Y3Ga5TiO14 (P321), holes by r²SCAN+SOC => thermopower at 900 K for a doping level of 1e+18 cm⁻³ 804 uV/K, thermopower at 900 K for a doping level of 1e+19 cm⁻³ 606 uV/K, thermopower at 900 K for a doping level of 1e+20 cm⁻³ 408 uV/K, thermopower at 900 K for a doping level of 1e+21 cm⁻³ 215 uV/K
Ag3SbSe4 (I-42m), electrons by HSE06+SOC => thermopower at 900 K for a doping level of 1e+18 cm⁻³ -208 uV/K, thermopower at 900 K for a doping level of 1e+19 cm⁻³ -187 uV/K, thermopower at 900 K for a doping level of 1e+20 cm⁻³ -120 uV/K
MgZnSe2 (Pmn21), holes by HSE06+SOC => thermopower at 900 K for a doping level of 1e+18 cm⁻³ 700 uV/K, thermopower at 900 K for a doping level of 1e+19 cm⁻³ 502 uV/K, thermopower at 900 K for a doping level of 1e+20 cm⁻³ 308 uV/K, thermopower at 900 K for a doping level of 1e+21 cm⁻³ 138 uV/K
NbSeCl3 (P2/c), holes by HSE06+SOC => thermopower at 900 K for a doping level of 1e+18 cm⁻³ 712 uV/K, thermopower at 900 K for a doping level of 1e+19 cm⁻³ 513 uV/K, thermopower at 900 K for a doping level of 1e+20 cm⁻³ 316 uV/K, thermopower at 900 K for a doping level of 1e+21 cm⁻³ 123 uV/K
BaSn3Te4 (Cmmm), electrons by r²SCAN+SOC (remark: The undoped crystal's own electrons and holes change the coefficient by 10 μV/K or more up to 10¹⁸ per cm³ at 600 K and up to 10¹⁹ at 900 K, and the second set's often at heavier doping and lower temperature too. Those values hang on the gap, and on giving electrons and holes the same relaxation time. r2SCAN usually makes a gap too narrow. HSE06 gives these bands a gap of 0.41 eV) => thermopower at 900 K for a doping level of 1e+18 cm⁻³ -97 uV/K, thermopower at 900 K for a doping level of 1e+19 cm⁻³ -269 uV/K, thermopower at 900 K for a doping level of 1e+20 cm⁻³ -201 uV/K
lutetium(III) oxide (R-3c), electrons by HSE06+SOC => thermopower at 900 K for a doping level of 1e+18 cm⁻³ -519 uV/K, thermopower at 900 K for a doping level of 1e+19 cm⁻³ -323 uV/K, thermopower at 900 K for a doping level of 1e+20 cm⁻³ -144 uV/K
MgSb2F12 (P-1), holes by r²SCAN+SOC (remark: The holes are so heavy that they may hop rather than move in bands, which the calculation assumes) => thermopower at 900 K for a doping level of 1e+18 cm⁻³ 924 uV/K, thermopower at 900 K for a doping level of 1e+19 cm⁻³ 725 uV/K, thermopower at 900 K for a doping level of 1e+20 cm⁻³ 527 uV/K, thermopower at 900 K for a doping level of 1e+21 cm⁻³ 329 uV/K
TiRhBi (F-43m), holes by r²SCAN+SOC (remark: The undoped crystal's own electrons and holes change the coefficient by 10 μV/K or more up to 10¹⁹ per cm³ at 900 K, and the second set's often at heavier doping and lower temperature too. Those values hang on the gap, and on giving electrons and holes the same relaxation time) => thermopower at 900 K for a doping level of 1e+18 cm⁻³ 305 uV/K, thermopower at 900 K for a doping level of 1e+19 cm⁻³ 497 uV/K, thermopower at 900 K for a doping level of 1e+20 cm⁻³ 366 uV/K, thermopower at 900 K for a doping level of 1e+21 cm⁻³ 191 uV/K
Na2AgSb (Cmcm), electrons by HSE06+SOC => thermopower at 900 K for a doping level of 1e+18 cm⁻³ -596 uV/K, thermopower at 900 K for a doping level of 1e+19 cm⁻³ -420 uV/K, thermopower at 900 K for a doping level of 1e+20 cm⁻³ -228 uV/K, thermopower at 900 K for a doping level of 1e+21 cm⁻³ -82 uV/K
SrAg2SiSe4 (I222), holes by r²SCAN+SOC (remark: The undoped crystal's own electrons and holes change the coefficient by 10 μV/K or more up to 10¹⁸ per cm³ at 900 K, and the second set's often at heavier doping and lower temperature too. Those values hang on the gap, and on giving electrons and holes the same relaxation time. r2SCAN usually makes a gap too narrow. HSE06 gives these bands a gap of 0.97 eV) => thermopower at 900 K for a doping level of 1e+18 cm⁻³ 183 uV/K, thermopower at 900 K for a doping level of 1e+19 cm⁻³ 308 uV/K, thermopower at 900 K for a doping level of 1e+20 cm⁻³ 140 uV/K
La2Ru3Ge5 (Ibam), electrons by r²SCAN+SOC (remark: The undoped crystal's own electrons and holes change the coefficient by 10 μV/K or more up to 10²¹ per cm³ at 300 K, up to 10²¹ at 600 K and up to 10²¹ at 900 K, and the second set's often at heavier doping and lower temperature too. Those values, of which some even have their sign reversed, hang on the overlap, and on giving electrons and holes the same relaxation time. HSE06 gives these bands no gap) => thermopower at 900 K for a doping level of 1e+18 cm⁻³ 1 uV/K, thermopower at 900 K for a doping level of 1e+19 cm⁻³ 1 uV/K, thermopower at 900 K for a doping level of 1e+20 cm⁻³ 0 uV/K, thermopower at 900 K for a doping level of 1e+21 cm⁻³ -12 uV/K
CaMoO4 (C2/m), holes by HSE06+SOC (remark: The holes are so heavy that they may hop rather than move in bands, which the calculation assumes) => thermopower at 900 K for a doping level of 1e+18 cm⁻³ 872 uV/K, thermopower at 900 K for a doping level of 1e+19 cm⁻³ 674 uV/K, thermopower at 900 K for a doping level of 1e+20 cm⁻³ 476 uV/K, thermopower at 900 K for a doping level of 1e+21 cm⁻³ 279 uV/K
rubidium hexafluoroarsenate(V) (R-3), holes by HSE06+SOC (remark: The holes are so heavy that they may hop rather than move in bands, which the calculation assumes) => thermopower at 900 K for a doping level of 1e+18 cm⁻³ 942 uV/K, thermopower at 900 K for a doping level of 1e+19 cm⁻³ 744 uV/K, thermopower at 900 K for a doping level of 1e+20 cm⁻³ 545 uV/K, thermopower at 900 K for a doping level of 1e+21 cm⁻³ 346 uV/K
C6H6AgClN4O4 (P-1), holes by r²SCAN+SOC => thermopower at 900 K for a doping level of 1e+18 cm⁻³ 781 uV/K, thermopower at 900 K for a doping level of 1e+19 cm⁻³ 582 uV/K, thermopower at 900 K for a doping level of 1e+20 cm⁻³ 384 uV/K, thermopower at 900 K for a doping level of 1e+21 cm⁻³ 181 uV/K
BiGaTeO6 (P312), holes by r²SCAN+SOC => thermopower at 900 K for a doping level of 1e+18 cm⁻³ 666 uV/K, thermopower at 900 K for a doping level of 1e+19 cm⁻³ 469 uV/K, thermopower at 900 K for a doping level of 1e+20 cm⁻³ 278 uV/K, thermopower at 900 K for a doping level of 1e+21 cm⁻³ 134 uV/K
Ba2Ca2Sb2O (I4/mmm), holes by HSE06+SOC => thermopower at 900 K for a doping level of 1e+18 cm⁻³ 410 uV/K, thermopower at 900 K for a doping level of 1e+19 cm⁻³ 319 uV/K, thermopower at 900 K for a doping level of 1e+20 cm⁻³ 145 uV/K, thermopower at 900 K for a doping level of 1e+21 cm⁻³ 70 uV/K
Sn2Ta2O7 (Fd-3m), electrons by r²SCAN+SOC => thermopower at 900 K for a doping level of 1e+18 cm⁻³ -800 uV/K, thermopower at 900 K for a doping level of 1e+19 cm⁻³ -606 uV/K, thermopower at 900 K for a doping level of 1e+20 cm⁻³ -408 uV/K, thermopower at 900 K for a doping level of 1e+21 cm⁻³ -213 uV/K
TlHgCl3 (Pnma), electrons by r²SCAN+SOC => thermopower at 900 K for a doping level of 1e+18 cm⁻³ -674 uV/K, thermopower at 900 K for a doping level of 1e+19 cm⁻³ -476 uV/K, thermopower at 900 K for a doping level of 1e+20 cm⁻³ -279 uV/K, thermopower at 900 K for a doping level of 1e+21 cm⁻³ -97 uV/K
bismuth metasilicate (C2/c), holes by HSE06+SOC (remark: The holes are so heavy that they may hop rather than move in bands, which the calculation assumes) => thermopower at 900 K for a doping level of 1e+18 cm⁻³ 825 uV/K, thermopower at 900 K for a doping level of 1e+19 cm⁻³ 627 uV/K, thermopower at 900 K for a doping level of 1e+20 cm⁻³ 428 uV/K, thermopower at 900 K for a doping level of 1e+21 cm⁻³ 229 uV/K
BaSr3Ti4O12 (P4/mmm), electrons by r²SCAN+SOC => thermopower at 900 K for a doping level of 1e+18 cm⁻³ -757 uV/K, thermopower at 900 K for a doping level of 1e+19 cm⁻³ -559 uV/K, thermopower at 900 K for a doping level of 1e+20 cm⁻³ -362 uV/K, thermopower at 900 K for a doping level of 1e+21 cm⁻³ -172 uV/K
Ba3Sb2P (P-62m), electrons by HSE06+SOC => thermopower at 900 K for a doping level of 1e+18 cm⁻³ -404 uV/K, thermopower at 900 K for a doping level of 1e+19 cm⁻³ -412 uV/K, thermopower at 900 K for a doping level of 1e+20 cm⁻³ -233 uV/K, thermopower at 900 K for a doping level of 1e+21 cm⁻³ -68 uV/K
ordered PtSe0.5S0.5 (P-4m2), holes by r²SCAN+SOC (remark: The undoped crystal's own electrons and holes change the coefficient by 10 μV/K or more up to 10¹⁹ per cm³ at 600 K and up to 10²⁰ at 900 K, and the second set's often at heavier doping and lower temperature too. Those values hang on the gap, and on giving electrons and holes the same relaxation time. r2SCAN usually makes a gap too narrow. HSE06 gives these bands a gap of 1.38 eV) => thermopower at 900 K for a doping level of 1e+18 cm⁻³ 13 uV/K, thermopower at 900 K for a doping level of 1e+19 cm⁻³ 160 uV/K, thermopower at 900 K for a doping level of 1e+20 cm⁻³ 376 uV/K, thermopower at 900 K for a doping level of 1e+21 cm⁻³ 212 uV/K
wurtzite cadmium(II) telluride (P6_3mc), electrons by HSE06+SOC => thermopower at 900 K for a doping level of 1e+18 cm⁻³ -351 uV/K, thermopower at 900 K for a doping level of 1e+19 cm⁻³ -170 uV/K
BaCu2SiTe4 (I222), holes by HSE06+SOC => thermopower at 900 K for a doping level of 1e+18 cm⁻³ 195 uV/K, thermopower at 900 K for a doping level of 1e+19 cm⁻³ 331 uV/K, thermopower at 900 K for a doping level of 1e+20 cm⁻³ 158 uV/K